Relaxed structures from a DFT study of the ligand transfer F* + GaCl3 → Cl* + GaFCl2, which hands Cl to a top Al atom (originally bonded to 6 F) on α-AlF3(01-12) at its sixfold site

They can include metastable forms and reference structures, such as a clean host or a free molecule. Learned potentials proposed many of the starting structures, and made any amorphous part.

A slab (Al48Cl3F144Ga), relaxed in r2SCAN+rVV10 with the first 56 atoms held:
196
Lattice="13.872 0 0 0.5614 13.8607 0 0 0 27.5" pbc="T T F"
F 6.68 0.451 6
F 13.616 0.451 6.001
F 3.353 3.916 6
F 10.285 3.914 6.001
F 6.958 7.379 6.001
F 13.898 7.383 6
F 3.633 10.847 6
F 10.57 10.849 6
F 1.965 0.369 7.363
F 8.901 0.369 7.363
F 3.991 1.794 7.396
F 10.927 1.794 7.397
F 5.574 3.834 7.363
F 12.509 3.834 7.362
F 0.663 5.26 7.395
F 7.6 5.259 7.396
F 2.246 7.3 7.363
F 9.181 7.299 7.362
F 4.272 8.725 7.396
F 11.207 8.725 7.395
F 5.854 10.765 7.363
F 12.791 10.765 7.363
F 0.944 12.19 7.396
F 7.88 12.19 7.396
Al 0.153 0.141 7.579
Al 7.089 0.141 7.579
Al 3.762 3.606 7.579
Al 10.697 3.606 7.58
Al 0.434 7.072 7.579
Al 7.37 7.071 7.579
Al 4.042 10.536 7.579
Al 10.978 10.537 7.579
Al 3.605 0.18 7.966
Al 10.541 0.18 7.967
Al 0.277 3.646 7.966
Al 7.214 3.645 7.967
Al 3.886 7.111 7.966
Al 10.822 7.111 7.965
Al 0.559 10.576 7.966
Al 7.494 10.576 7.966
F 6.93 1.913 8.076
F 13.866 1.913 8.076
F 2.002 3.298 8.083
F 8.938 3.297 8.086
F 3.603 5.378 8.076
F 10.539 5.378 8.075
F 5.611 6.763 8.085
F 12.546 6.763 8.082
F 7.211 8.843 8.075
F 14.147 8.843 8.077
F 2.283 10.227 8.084
F 9.219 10.228 8.083
F 3.883 12.308 8.076
F 10.819 12.308 8.077
F 5.891 13.693 8.084
F 12.827 13.693 8.084
F 4.137 3.343 9.424
F 11.076 3.343 9.421
F 0.813 6.804 9.426
F 7.744 6.801 9.425
F 4.399 10.272 9.418
F 11.333 10.279 9.444
F 1.099 13.73 9.416
F 8.012 13.756 9.46
F 3.305 0.61 9.616
F 10.212 0.601 9.605
F 6.904 4.054 9.621
F 13.832 4.069 9.614
F 3.576 7.536 9.617
F 10.517 7.515 9.62
F 7.207 11.014 9.606
F 14.149 10.998 9.619
F 12.395 0.599 10.834
F 5.461 0.608 10.939
F 0.665 2.013 10.881
F 7.604 2.013 10.94
F 2.123 4.065 10.873
F 9.063 4.07 10.887
F 4.275 5.484 10.881
F 11.214 5.468 10.909
F 5.739 7.535 10.894
F 12.679 7.515 10.887
F 0.98 8.939 10.894
F 7.892 8.938 10.863
F 2.418 11.01 10.929
F 4.551 12.415 10.88
F 11.504 12.403 10.907
F 9.352 10.98 10.986
Al 0.267 0.271 11.129
Al 3.876 3.746 11.142
Al 10.812 3.734 11.139
Al 0.559 7.203 11.145
Al 7.493 7.205 11.145
Al 4.161 10.673 11.14
Al 7.212 0.272 11.22
Al 11.12 10.653 11.189
Al 10.681 0.279 11.314
Al 0.413 3.741 11.347
Al 7.616 10.667 11.326
Al 3.74 0.286 11.352
Al 7.346 3.745 11.364
Al 4.023 7.212 11.352
Al 10.964 7.198 11.363
Al 0.706 10.668 11.365
F 5.864 10.322 11.535
F 10.421 2.041 11.585
F 3.478 2.051 11.613
F 5.588 3.43 11.62
F 12.532 3.41 11.61
F 7.093 5.513 11.613
F 14.039 5.502 11.62
F 2.273 6.874 11.617
F 9.207 6.875 11.617
F 10.714 8.946 11.622
F 3.759 8.974 11.619
F 12.849 10.3 11.575
F 7.366 12.419 11.615
F 14.307 12.436 11.616
F 2.542 13.816 11.599
F 9.509 13.795 11.621
F 13.82 0.729 12.87
F 10.506 4.141 12.899
F 3.552 4.221 12.878
F 7.202 7.676 12.893
F 14.12 7.667 12.884
F 10.963 11.049 12.923
F 3.967 11.135 12.906
F 11.146 0.126 13.024
F 6.967 0.682 12.973
F 4.092 0.012 13.065
F 0.803 3.458 13.068
F 7.739 3.506 13.079
F 4.414 6.934 13.072
F 11.349 6.911 13.086
F 7.789 10.324 13.055
F 1.078 10.417 13.096
F 8.113 12.457 14.275
F 2.098 0.665 14.393
F 9.102 0.736 14.372
F 4.247 2.164 14.41
F 5.704 4.135 14.409
F 12.648 4.086 14.379
F 0.947 5.599 14.406
F 7.879 5.616 14.432
F 2.401 7.568 14.424
F 9.346 7.569 14.446
F 4.577 9.08 14.37
Al 0.368 0.411 14.516
Al 3.966 3.896 14.527
Al 0.658 7.338 14.531
Al 7.604 7.347 14.545
F 11.581 9.022 14.45
F 12.971 11.079 14.511
F 1.23 12.542 14.464
Al 10.905 3.896 14.558
Al 4.266 10.807 14.577
Al 7.343 0.363 14.715
F 11.206 2.145 14.683
F 9.524 10.331 14.742
Al 11.24 10.753 14.681
Al 10.805 0.376 14.805
Al 7.813 10.76 14.835
F 6.014 11.015 14.84
F 10.906 12.518 14.836
Al 3.863 0.413 14.895
Al 0.541 3.858 14.898
Al 7.46 3.86 14.914
Al 4.171 7.338 14.901
Al 11.122 7.324 14.933
F 5.618 0.063 15.05
Al 0.842 10.784 14.954
F 12.587 0.069 15.079
F 0.213 2.05 15.13
F 7.139 2.094 15.105
F 2.337 3.564 15.108
F 9.275 3.571 15.119
F 3.84 5.543 15.145
F 5.967 7.029 15.096
F 12.92 6.978 15.123
F 0.522 8.981 15.145
F 2.643 10.447 15.104
F 4.072 12.468 15.112
F 10.798 5.526 15.159
F 7.468 8.991 15.215
F 8.353 13.746 16.379
F 3.55 0.824 16.478
F 0.209 4.265 16.476
F 7.174 4.297 16.495
F 10.821 7.71 16.522
F 3.898 7.806 16.474
F 8.079 11.256 16.51
F 0.625 11.179 16.554
Cl 10.478 0.43 17.066
Cl 11.067 10.869 17.053
Ga 9.451 12.482 17.347
Cl 8.838 12.558 19.352

A slab (Al48Cl3F144Ga), relaxed in r2SCAN+rVV10 with the first 56 atoms held:
196
Lattice="13.872 0 0 0.5614 13.8607 0 0 0 27.5" pbc="T T F"
F 6.68 0.451 6
F 13.616 0.451 6.001
F 3.353 3.916 6
F 10.285 3.914 6.001
F 6.958 7.379 6.001
F 13.898 7.383 6
F 3.633 10.847 6
F 10.57 10.849 6
F 1.965 0.369 7.363
F 8.901 0.369 7.363
F 3.991 1.794 7.396
F 10.927 1.794 7.397
F 5.574 3.834 7.363
F 12.509 3.834 7.362
F 0.663 5.26 7.395
F 7.6 5.259 7.396
F 2.246 7.3 7.363
F 9.181 7.299 7.362
F 4.272 8.725 7.396
F 11.207 8.725 7.395
F 5.854 10.765 7.363
F 12.791 10.765 7.363
F 0.944 12.19 7.396
F 7.88 12.19 7.396
Al 0.153 0.141 7.579
Al 7.089 0.141 7.579
Al 3.762 3.606 7.579
Al 10.697 3.606 7.58
Al 0.434 7.072 7.579
Al 7.37 7.071 7.579
Al 4.042 10.536 7.579
Al 10.978 10.537 7.579
Al 3.605 0.18 7.966
Al 10.541 0.18 7.967
Al 0.277 3.646 7.966
Al 7.214 3.645 7.967
Al 3.886 7.111 7.966
Al 10.822 7.111 7.965
Al 0.559 10.576 7.966
Al 7.494 10.576 7.966
F 6.93 1.913 8.076
F 13.866 1.913 8.076
F 2.002 3.298 8.083
F 8.938 3.297 8.086
F 3.603 5.378 8.076
F 10.539 5.378 8.075
F 5.611 6.763 8.085
F 12.546 6.763 8.082
F 7.211 8.843 8.075
F 14.147 8.843 8.077
F 2.283 10.227 8.084
F 9.219 10.228 8.083
F 3.883 12.308 8.076
F 10.819 12.308 8.077
F 5.891 13.693 8.084
F 12.827 13.693 8.084
F 4.139 3.339 9.423
F 11.071 3.357 9.417
F 0.808 6.796 9.419
F 7.742 6.807 9.425
F 4.426 10.27 9.422
F 1.068 13.742 9.448
F 8.012 13.746 9.428
F 11.344 10.298 9.454
F 3.33 0.602 9.621
F 10.259 0.571 9.617
F 6.897 4.071 9.614
F 13.824 4.066 9.61
F 3.568 7.533 9.616
F 10.509 7.503 9.621
F 7.195 11.005 9.617
F 14.118 11.005 9.609
F 5.475 0.624 10.942
F 0.665 2.006 10.889
F 7.602 2.025 10.896
F 2.122 4.06 10.854
F 9.054 4.098 10.892
F 4.266 5.482 10.889
F 11.204 5.465 10.931
F 5.728 7.535 10.883
F 12.665 7.511 10.888
F 0.958 8.929 10.854
F 7.883 8.949 10.878
F 2.42 10.989 10.86
F 9.355 11 10.931
F 4.589 12.408 10.895
F 12.395 0.588 10.997
F 11.51 12.41 11.015
Al 3.868 3.739 11.138
Al 10.804 3.738 11.14
Al 0.546 7.199 11.136
Al 7.481 7.214 11.141
Al 4.167 10.673 11.139
Al 0.296 0.261 11.195
Al 7.215 0.279 11.156
Al 11.107 10.651 11.208
Al 0.407 3.736 11.334
Al 7.339 3.758 11.348
Al 0.707 10.658 11.324
Al 3.759 0.277 11.37
Al 10.661 0.293 11.356
Al 4.015 7.211 11.353
Al 10.951 7.194 11.367
Al 7.632 10.681 11.351
F 10.372 2.057 11.522
F 3.485 2.04 11.622
F 5.585 3.425 11.609
F 12.523 3.403 11.599
F 7.077 5.519 11.612
F 14.029 5.504 11.602
F 2.262 6.883 11.617
F 9.192 6.876 11.619
F 10.702 8.938 11.607
F 3.767 8.975 11.617
F 5.876 10.343 11.607
F 12.842 10.308 11.598
F 7.365 12.445 11.621
F 14.335 12.407 11.63
F 2.589 13.775 11.586
F 9.479 13.787 11.563
F 0.127 0.692 12.925
F 7.047 0.742 12.933
F 10.497 4.066 12.925
F 3.545 4.203 12.873
F 7.174 7.683 12.88
F 14.107 7.675 12.878
F 3.842 11.135 12.885
F 0.815 3.507 13.04
F 1.137 10.328 13.034
F 10.853 10.981 12.951
F 4.163 0.013 13.094
F 10.821 0.292 13.124
F 7.719 3.496 13.067
F 4.394 6.944 13.078
F 11.324 6.889 13.092
F 7.979 10.399 13.066
F 12.614 4.07 14.347
F 2.17 0.652 14.441
F 5.688 4.146 14.384
F 0.921 5.605 14.402
F 7.846 5.625 14.41
F 2.376 7.571 14.431
F 11.525 9 14.415
F 4.529 9.08 14.422
F 5.997 11.043 14.428
F 12.993 11.037 14.358
F 1.292 12.466 14.36
F 8.185 12.556 14.379
F 4.28 2.157 14.451
Al 3.949 3.886 14.525
Al 0.636 7.339 14.526
Al 7.571 7.363 14.533
F 9.318 7.557 14.456
Al 4.258 10.818 14.534
Al 7.322 0.414 14.614
Al 10.891 3.859 14.598
Al 0.439 0.369 14.67
Al 11.231 10.728 14.695
F 13.135 13.809 14.728
Al 0.853 10.769 14.803
F 10.937 12.473 14.839
Al 3.893 0.403 14.944
F 11.157 2.117 14.948
Al 0.518 3.853 14.863
Al 7.432 3.893 14.894
Al 4.145 7.328 14.918
Al 11.091 7.309 14.935
Al 7.773 10.799 14.892
Al 10.847 0.307 14.964
F 9.047 0.652 15.034
F 0.165 2.094 14.987
F 9.518 10.403 15.03
F 5.694 0.07 15.138
F 7.111 2.098 15.095
F 2.323 3.55 15.092
F 9.228 3.576 15.101
F 3.817 5.531 15.138
F 5.94 7.021 15.1
F 12.902 6.998 15.127
F 0.518 9.004 15.142
F 7.415 8.999 15.141
F 2.623 10.475 15.136
F 10.785 5.503 15.177
F 4.128 12.454 15.156
F 0.185 4.251 16.446
F 3.636 0.815 16.534
F 7.139 4.292 16.482
F 10.8 7.712 16.521
F 3.854 7.753 16.499
F 0.508 11.232 16.465
F 7.509 11.266 16.469
F 11.207 0.021 16.695
Cl 0.435 0.097 16.981
Cl 11.638 10.789 16.988
Ga 13.115 12.515 17.405
Cl 13.095 12.537 19.514

A slab (Al48Cl3F144Ga), relaxed in r2SCAN+rVV10 with the first 56 atoms held:
196
Lattice="13.872 0 0 0.5614 13.8607 0 0 0 27.5" pbc="T T F"
F 6.68 0.451 6
F 13.616 0.451 6.001
F 3.353 3.916 6
F 10.285 3.914 6.001
F 6.958 7.379 6.001
F 13.898 7.383 6
F 3.633 10.847 6
F 10.57 10.849 6
F 1.965 0.369 7.363
F 8.901 0.369 7.363
F 3.991 1.794 7.396
F 10.927 1.794 7.397
F 5.574 3.834 7.363
F 12.509 3.834 7.362
F 0.663 5.26 7.395
F 7.6 5.259 7.396
F 2.246 7.3 7.363
F 9.181 7.299 7.362
F 4.272 8.725 7.396
F 11.207 8.725 7.395
F 5.854 10.765 7.363
F 12.791 10.765 7.363
F 0.944 12.19 7.396
F 7.88 12.19 7.396
Al 0.153 0.141 7.579
Al 7.089 0.141 7.579
Al 3.762 3.606 7.579
Al 10.697 3.606 7.58
Al 0.434 7.072 7.579
Al 7.37 7.071 7.579
Al 4.042 10.536 7.579
Al 10.978 10.537 7.579
Al 3.605 0.18 7.966
Al 10.541 0.18 7.967
Al 0.277 3.646 7.966
Al 7.214 3.645 7.967
Al 3.886 7.111 7.966
Al 10.822 7.111 7.965
Al 0.559 10.576 7.966
Al 7.494 10.576 7.966
F 6.93 1.913 8.076
F 13.866 1.913 8.076
F 2.002 3.298 8.083
F 8.938 3.297 8.086
F 3.603 5.378 8.076
F 10.539 5.378 8.075
F 5.611 6.763 8.085
F 12.546 6.763 8.082
F 7.211 8.843 8.075
F 14.147 8.843 8.077
F 2.283 10.227 8.084
F 9.219 10.228 8.083
F 3.883 12.308 8.076
F 10.819 12.308 8.077
F 5.891 13.693 8.084
F 12.827 13.693 8.084
F 4.152 3.334 9.412
F 0.813 6.811 9.42
F 7.746 6.806 9.425
F 4.416 10.27 9.427
F 11.354 10.264 9.419
F 1.079 13.749 9.444
F 8.022 13.736 9.42
F 11.063 3.361 9.461
F 3.298 0.603 9.614
F 10.237 0.611 9.612
F 6.923 4.072 9.62
F 13.819 4.069 9.603
F 3.568 7.537 9.613
F 10.512 7.516 9.619
F 7.177 10.997 9.615
F 14.123 10.981 9.621
F 2.136 4.069 10.828
F 5.453 0.602 10.882
F 12.399 0.598 10.924
F 0.679 2.014 10.925
F 7.603 2.018 10.883
F 4.278 5.482 10.872
F 11.216 5.476 10.938
F 5.733 7.53 10.872
F 12.673 7.537 10.884
F 0.951 8.94 10.913
F 7.879 8.947 10.885
F 2.408 10.985 10.893
F 9.341 10.994 10.878
F 4.566 12.407 10.889
F 11.49 12.406 10.864
F 9.078 4.074 10.951
Al 7.204 0.278 11.137
Al 3.884 3.74 11.122
Al 0.55 7.207 11.137
Al 7.485 7.207 11.142
Al 4.16 10.671 11.145
Al 11.095 10.67 11.134
Al 0.277 0.265 11.189
Al 10.829 3.737 11.219
Al 10.673 0.275 11.341
Al 0.422 3.754 11.305
Al 4.023 7.21 11.345
Al 3.742 0.278 11.353
Al 7.357 3.747 11.36
Al 10.956 7.209 11.359
Al 0.693 10.671 11.367
Al 7.628 10.676 11.352
F 3.488 2.047 11.608
F 10.427 2.031 11.625
F 5.596 3.421 11.603
F 12.565 3.409 11.627
F 7.091 5.511 11.617
F 14.032 5.513 11.582
F 2.269 6.877 11.608
F 9.199 6.89 11.617
F 3.772 8.97 11.619
F 10.7 8.973 11.603
F 5.875 10.346 11.615
F 12.81 10.34 11.613
F 7.373 12.438 11.611
F 14.311 12.419 11.616
F 2.565 13.792 11.599
F 9.476 13.809 11.589
F 0.043 0.648 12.935
F 6.896 0.738 12.874
F 3.569 4.21 12.857
F 14.115 7.617 12.898
F 7.162 7.673 12.877
F 3.851 11.133 12.886
F 10.794 11.124 12.869
F 0.884 3.611 13.016
F 10.602 4.147 12.981
F 11.567 13.829 13.048
F 4.111 0.017 13.08
F 7.721 3.469 13.077
F 4.413 6.934 13.065
F 11.348 6.962 13.074
F 1.068 10.402 13.096
F 8.009 10.405 13.072
F 9.031 0.655 14.428
F 4.284 2.148 14.408
F 11.217 2.107 14.386
F 5.73 4.123 14.399
F 7.866 5.619 14.423
F 2.387 7.571 14.374
F 9.313 7.595 14.41
F 4.542 9.073 14.423
F 11.486 9.072 14.404
F 5.997 11.037 14.432
F 8.154 12.538 14.415
Al 7.295 0.415 14.526
F 2.117 0.679 14.488
Al 4.005 3.879 14.497
F 12.729 4.216 14.463
Al 7.575 7.351 14.526
Al 4.256 10.815 14.537
Al 11.188 10.8 14.522
F 12.936 11.03 14.469
F 1.257 12.523 14.482
Al 0.647 7.38 14.556
Al 0.372 0.396 14.679
Al 10.97 3.841 14.715
F 0.961 5.629 14.675
Al 0.593 3.865 14.785
Al 3.876 0.403 14.928
Al 10.79 0.373 14.87
F 0.121 2.155 14.853
Al 7.493 3.861 14.911
Al 4.151 7.327 14.897
Al 11.073 7.335 14.904
Al 7.766 10.792 14.916
F 12.552 0.022 14.975
Al 0.836 10.808 14.951
F 5.673 0.071 15.089
F 7.146 2.06 15.13
F 2.36 3.534 15.056
F 9.26 3.538 15.084
F 3.834 5.517 15.112
F 10.75 5.565 15.103
F 5.944 7.021 15.103
F 12.89 7.038 15.111
F 7.434 8.994 15.135
F 2.639 10.472 15.12
F 9.558 10.455 15.087
F 11.012 12.436 15.102
F 4.119 12.463 15.144
F 0.531 9.003 15.17
F 10.551 0.7 16.487
F 3.655 0.845 16.517
F 7.174 4.278 16.49
F 3.809 7.714 16.478
F 10.798 7.764 16.489
F 0.559 11.194 16.544
F 7.484 11.211 16.499
F 0.433 3.918 16.56
Cl 11.424 3.423 17.084
Cl 0.398 0.668 17.182
Ga 13.415 2.651 17.69
Cl 13.827 3.135 19.686

A slab (Al48ClF143), relaxed in r2SCAN+rVV10 with the first 56 atoms held:
192
Lattice="13.872 0 0 0.5614 13.8607 0 0 0 27.5" pbc="T T F"
F 6.68 0.451 6
F 13.616 0.451 6.001
F 3.353 3.916 6
F 10.285 3.914 6.001
F 6.958 7.379 6.001
F 13.898 7.383 6
F 3.633 10.847 6
F 10.57 10.849 6
F 1.965 0.369 7.363
F 8.901 0.369 7.363
F 3.991 1.794 7.396
F 10.927 1.794 7.397
F 5.574 3.834 7.363
F 12.509 3.834 7.362
F 0.663 5.26 7.395
F 7.6 5.259 7.396
F 2.246 7.3 7.363
F 9.181 7.299 7.362
F 4.272 8.725 7.396
F 11.207 8.725 7.395
F 5.854 10.765 7.363
F 12.791 10.765 7.363
F 0.944 12.19 7.396
F 7.88 12.19 7.396
Al 0.153 0.141 7.579
Al 7.089 0.141 7.579
Al 3.762 3.606 7.579
Al 10.697 3.606 7.58
Al 0.434 7.072 7.579
Al 7.37 7.071 7.579
Al 4.042 10.536 7.579
Al 10.978 10.537 7.579
Al 3.605 0.18 7.966
Al 10.541 0.18 7.967
Al 0.277 3.646 7.966
Al 7.214 3.645 7.967
Al 3.886 7.111 7.966
Al 10.822 7.111 7.965
Al 0.559 10.576 7.966
Al 7.494 10.576 7.966
F 6.93 1.913 8.076
F 13.866 1.913 8.076
F 2.002 3.298 8.083
F 8.938 3.297 8.086
F 3.603 5.378 8.076
F 10.539 5.378 8.075
F 5.611 6.763 8.085
F 12.546 6.763 8.082
F 7.211 8.843 8.075
F 14.147 8.843 8.077
F 2.283 10.227 8.084
F 9.219 10.228 8.083
F 3.883 12.308 8.076
F 10.819 12.308 8.077
F 5.891 13.693 8.084
F 12.827 13.693 8.084
F 4.139 3.34 9.424
F 11.076 3.34 9.424
F 0.812 6.803 9.423
F 7.748 6.805 9.424
F 4.421 10.27 9.423
F 11.356 10.269 9.424
F 1.093 13.735 9.424
F 8.028 13.735 9.424
F 3.295 0.602 9.616
F 10.231 0.602 9.616
F 6.902 4.068 9.616
F 13.839 4.068 9.615
F 3.575 7.532 9.616
F 10.511 7.532 9.616
F 7.184 10.998 9.616
F 14.119 10.999 9.615
F 5.458 0.596 10.882
F 12.395 0.596 10.882
F 0.669 2.015 10.881
F 7.605 2.014 10.883
F 2.131 4.062 10.88
F 9.066 4.061 10.88
F 4.277 5.48 10.886
F 11.214 5.48 10.885
F 5.739 7.526 10.882
F 12.675 7.527 10.88
F 0.949 8.944 10.88
F 7.886 8.945 10.882
F 2.412 10.992 10.878
F 9.348 10.992 10.88
F 4.559 12.41 10.883
F 11.493 12.41 10.884
Al 0.275 0.275 11.143
Al 7.21 0.275 11.142
Al 3.882 3.74 11.142
Al 10.818 3.74 11.142
Al 0.555 7.205 11.14
Al 7.491 7.205 11.142
Al 4.164 10.671 11.141
Al 11.099 10.67 11.142
Al 3.745 0.278 11.354
Al 10.681 0.278 11.353
Al 0.418 3.743 11.352
Al 7.353 3.743 11.353
Al 4.025 7.209 11.353
Al 10.962 7.209 11.354
Al 0.699 10.673 11.351
Al 7.635 10.673 11.352
F 3.495 2.041 11.616
F 10.431 2.042 11.614
F 5.6 3.419 11.612
F 12.536 3.419 11.611
F 7.104 5.506 11.615
F 14.04 5.507 11.614
F 2.272 6.885 11.612
F 9.209 6.884 11.612
F 3.776 8.972 11.615
F 10.712 8.972 11.615
F 5.881 10.349 11.611
F 12.816 10.349 11.609
F 7.384 12.437 11.615
F 14.32 12.437 11.613
F 2.553 13.814 11.612
F 9.488 13.815 11.611
F 6.905 0.739 12.88
F 13.846 0.743 12.878
F 3.578 4.202 12.881
F 10.512 4.204 12.878
F 7.186 7.67 12.878
F 14.122 7.669 12.878
F 3.859 11.135 12.877
F 10.792 11.131 12.88
F 4.132 0.006 13.074
F 11.069 0.005 13.07
F 0.809 3.47 13.07
F 7.742 3.468 13.071
F 4.412 6.937 13.073
F 11.353 6.939 13.073
F 1.091 10.393 13.066
F 8.025 10.399 13.07
F 2.119 0.617 14.432
F 9.057 0.625 14.42
F 4.261 2.138 14.418
F 11.2 2.139 14.41
F 5.728 4.088 14.422
F 12.665 4.09 14.414
F 0.936 5.605 14.408
F 7.875 5.604 14.406
F 2.4 7.558 14.43
F 9.338 7.557 14.42
F 4.544 9.07 14.414
F 11.485 9.071 14.424
F 6.011 11.02 14.415
F 12.95 11.022 14.388
F 1.214 12.529 14.373
F 8.155 12.534 14.41
Al 0.377 0.41 14.53
Al 7.314 0.411 14.53
Al 3.985 3.876 14.531
Al 10.922 3.876 14.528
Al 0.657 7.342 14.528
Al 7.596 7.341 14.528
Al 4.269 10.806 14.526
Al 11.204 10.807 14.531
Al 3.885 0.39 14.922
Al 10.821 0.394 14.915
Al 0.555 3.859 14.914
Al 7.494 3.859 14.915
Al 4.167 7.323 14.918
Al 11.101 7.323 14.919
Al 0.833 10.798 14.913
Al 7.774 10.789 14.914
F 5.686 0.088 15.099
F 12.62 0.093 15.088
F 0.255 2.058 15.13
F 7.19 2.057 15.135
F 2.356 3.558 15.1
F 9.294 3.556 15.097
F 3.863 5.523 15.133
F 10.8 5.522 15.13
F 5.968 7.019 15.096
F 12.904 7.024 15.103
F 0.531 8.996 15.122
F 7.471 8.988 15.131
F 2.632 10.485 15.084
F 9.574 10.487 15.098
F 4.143 12.449 15.134
F 11.085 12.452 15.131
F 3.598 0.808 16.503
F 10.53 0.815 16.494
F 0.26 4.283 16.492
F 7.206 4.287 16.493
F 3.882 7.747 16.498
F 10.805 7.737 16.499
F 7.479 11.211 16.493
Cl 14.33 11.358 16.943

A slab (Al48Cl3F144Ga), relaxed in r2SCAN+rVV10 with the first 56 atoms held:
196
Lattice="13.872 0 0 0.5614 13.8607 0 0 0 27.5" pbc="T T F"
F 6.68 0.451 6
F 13.616 0.451 6.001
F 3.353 3.916 6
F 10.285 3.914 6.001
F 6.958 7.379 6.001
F 13.898 7.383 6
F 3.633 10.847 6
F 10.57 10.849 6
F 1.965 0.369 7.363
F 8.901 0.369 7.363
F 3.991 1.794 7.396
F 10.927 1.794 7.397
F 5.574 3.834 7.363
F 12.509 3.834 7.362
F 0.663 5.26 7.395
F 7.6 5.259 7.396
F 2.246 7.3 7.363
F 9.181 7.299 7.362
F 4.272 8.725 7.396
F 11.207 8.725 7.395
F 5.854 10.765 7.363
F 12.791 10.765 7.363
F 0.944 12.19 7.396
F 7.88 12.19 7.396
Al 0.153 0.141 7.579
Al 7.089 0.141 7.579
Al 3.762 3.606 7.579
Al 10.697 3.606 7.58
Al 0.434 7.072 7.579
Al 7.37 7.071 7.579
Al 4.042 10.536 7.579
Al 10.978 10.537 7.579
Al 3.605 0.18 7.966
Al 10.541 0.18 7.967
Al 0.277 3.646 7.966
Al 7.214 3.645 7.967
Al 3.886 7.111 7.966
Al 10.822 7.111 7.965
Al 0.559 10.576 7.966
Al 7.494 10.576 7.966
F 6.93 1.913 8.076
F 13.866 1.913 8.076
F 2.002 3.298 8.083
F 8.938 3.297 8.086
F 3.603 5.378 8.076
F 10.539 5.378 8.075
F 5.611 6.763 8.085
F 12.546 6.763 8.082
F 7.211 8.843 8.075
F 14.147 8.843 8.077
F 2.283 10.227 8.084
F 9.219 10.228 8.083
F 3.883 12.308 8.076
F 10.819 12.308 8.077
F 5.891 13.693 8.084
F 12.827 13.693 8.084
F 4.137 3.34 9.424
F 11.072 3.36 9.415
F 0.811 6.787 9.414
F 7.743 6.812 9.428
F 4.434 10.269 9.421
F 8.019 13.745 9.428
F 11.34 10.303 9.458
F 1.072 13.744 9.455
F 3.314 0.6 9.62
F 10.234 0.578 9.609
F 6.892 4.075 9.613
F 13.826 4.053 9.614
F 3.572 7.534 9.616
F 10.508 7.503 9.62
F 7.203 11.002 9.621
F 14.114 11.013 9.602
F 0.959 8.924 10.833
F 2.425 10.989 10.844
F 5.463 0.618 10.918
F 0.659 1.998 10.919
F 7.597 2.031 10.889
F 2.117 4.053 10.863
F 9.05 4.104 10.883
F 4.266 5.482 10.889
F 11.208 5.472 10.932
F 5.732 7.537 10.887
F 12.669 7.509 10.879
F 7.89 8.954 10.893
F 9.358 11.009 10.94
F 4.583 12.411 10.893
F 12.395 0.592 10.953
F 11.501 12.415 11.011
Al 7.207 0.285 11.148
Al 3.865 3.74 11.14
Al 10.801 3.747 11.134
Al 0.548 7.193 11.127
Al 7.486 7.218 11.147
Al 4.172 10.674 11.138
Al 0.284 0.256 11.21
Al 11.109 10.654 11.221
Al 10.661 0.302 11.328
Al 0.403 3.73 11.345
Al 7.336 3.763 11.348
Al 0.71 10.653 11.304
Al 3.749 0.278 11.367
Al 4.019 7.212 11.353
Al 10.954 7.202 11.37
Al 7.641 10.686 11.365
F 10.369 2.067 11.516
F 3.485 2.041 11.621
F 5.584 3.428 11.612
F 12.516 3.407 11.604
F 7.078 5.523 11.617
F 14.033 5.497 11.603
F 2.265 6.883 11.612
F 9.196 6.876 11.624
F 10.701 8.942 11.602
F 3.772 8.976 11.616
F 12.848 10.305 11.589
F 5.883 10.35 11.615
F 14.332 12.399 11.629
F 7.37 12.452 11.622
F 2.576 13.783 11.606
F 9.477 13.816 11.593
F 6.975 0.76 12.907
F 10.483 4.097 12.912
F 3.537 4.204 12.876
F 7.181 7.69 12.886
F 14.108 7.662 12.864
F 3.849 11.139 12.881
F 0.069 0.659 12.96
F 1.177 10.311 12.996
F 10.856 10.961 12.967
F 4.142 0.017 13.093
F 10.926 0.297 13.069
F 0.799 3.478 13.054
F 7.719 3.499 13.068
F 4.401 6.938 13.077
F 11.336 6.931 13.098
F 8.004 10.421 13.087
F 13.022 11.055 14.253
F 4.26 2.157 14.446
F 5.682 4.148 14.374
F 12.611 4.079 14.351
F 0.919 5.585 14.385
F 7.85 5.638 14.418
F 2.38 7.548 14.422
F 4.531 9.078 14.41
F 6.006 11.042 14.44
F 1.263 12.455 14.371
F 8.17 12.584 14.404
F 2.138 0.637 14.464
Al 3.943 3.887 14.527
Al 0.638 7.313 14.508
Al 7.583 7.379 14.54
F 9.33 7.579 14.458
F 11.544 9.04 14.502
Al 4.267 10.816 14.53
Al 7.277 0.44 14.578
Al 10.881 3.895 14.58
Al 0.409 0.347 14.715
Al 0.855 10.736 14.743
Al 11.275 10.787 14.736
F 9.02 0.738 14.811
F 10.906 12.535 14.771
Al 3.869 0.403 14.945
Al 10.794 0.362 14.872
F 11.15 2.148 14.858
Al 0.509 3.839 14.876
Al 7.425 3.905 14.895
Al 4.15 7.329 14.916
Al 7.798 10.817 14.919
F 13.089 13.826 14.85
F 0.158 2.074 15.05
Al 11.099 7.34 14.956
F 5.667 0.078 15.128
F 7.079 2.111 15.105
F 2.316 3.55 15.1
F 9.225 3.594 15.108
F 3.824 5.53 15.147
F 5.95 7.04 15.107
F 12.906 6.99 15.129
F 0.517 8.982 15.083
F 2.623 10.469 15.112
F 9.559 10.471 15.114
F 10.779 5.527 15.166
F 7.445 9.016 15.152
F 4.12 12.451 15.156
F 0.176 4.269 16.449
F 11.842 11.032 16.431
F 0.47 11.084 16.422
F 3.626 0.813 16.538
F 7.129 4.306 16.482
F 3.85 7.763 16.493
F 7.486 11.285 16.486
F 10.803 7.685 16.554
Cl 0.989 13.787 17.032
Cl 10.901 0.124 17.162
Ga 13.098 12.263 17.35
Cl 13.068 11.644 19.353
